r2SCAN+rVV10 gives C14H14N4O6 (P-1) an energy separation ΔE to the next valence band of 0.11 eV.
r2SCAN+rVV10 gives C6H14N4O6 (P21/c, monoclinic) an energy separation ΔE to the next valence band of 0.00 eV.
r2SCAN gives Sr2MgMoO6 (Fm-3m) an energy separation ΔE to the next valence band of 0.00 eV.
r2SCAN+rVV10 predicts that CsRb3Br4 (Pm-3m) has an energy separation ΔE to the next valence band of 0.00 eV.
r2SCAN+rVV10 predicts that C14H13BrO3 (P-1, triclinic) has an energy separation ΔE to the next valence band of 0.00 eV.
r2SCAN gives LiCaP3O9 (P-1, triclinic) an energy separation ΔE to the next valence band of 0.01 eV.
r2SCAN+rVV10 predicts that ordered TeBr0.5Cl0.5 (C2/m, monoclinic) has an energy separation ΔE to the next valence band of 0.46 eV.
r2SCAN predicts that CdAu2F12 (C2/c, monoclinic) has an energy separation ΔE to the next valence band of 0.00 eV.
r2SCAN+rVV10 gives MgGa2Br8 (C2/m, monoclinic) an energy separation ΔE to the next valence band of 0.00 eV.
r2SCAN gives LaY2N3 (C2/m, monoclinic) an energy separation ΔE to the next valence band of 0.00 eV.
r2SCAN gives SrSi(BO3)2 (R-3) an energy separation ΔE to the next valence band of 0.05 eV.
r2SCAN+rVV10 predicts that BaAu2S2 (I41/amd, tetragonal) has an energy separation ΔE to the next valence band of 0.00 eV.
r2SCAN predicts that barium digermanate (Cmce, orthorhombic) has an energy separation ΔE to the next valence band of 0.00 eV.
r2SCAN gives Ag3B6O10I (Pnma) an energy separation ΔE to the next valence band of 0.00 eV.
r2SCAN+rVV10 gives C22H24N4O4Zn (P-1, triclinic) an energy separation ΔE to the next valence band of 0.12 eV.
r2SCAN+rVV10 gives C5H5N3O4 (P21/c) an energy separation ΔE to the next valence band of 0.00 eV.